Computed values

## non-crystalline InGaZnO4 formed by cooling at 270 kelvin per picosecond, In atom (bonded to 5 O; 2.20 Å from the defect) at an O vacancy holding one H (charge -1; as H on metal; the missing O was bonded to 1 In, 1 Ga and 2 Zn; nearest metals Ga at 1.9 Å, In at 2.2 Å, Zn at 2.2 Å, Zn at 2.7 Å and Zn at 3.6 Å)
r²SCAN results
remark: not checked against measurements; a learned potential made the glass; it may ionize in a larger cell; metals trap two of the electrons, and in HSE06 such forms are almost never as stable as charge +1; without the cell's charged background, about 0.2 eV higher per unit of positive charge; with the core hole its sign may differ
initial-state indium 1s core-electron binding energy minus its mean value in the film without defects: 0.31 eV
initial-state chemical shift of the In 1s XPS binding energy from the same atom's defect-free value: 0.16 eV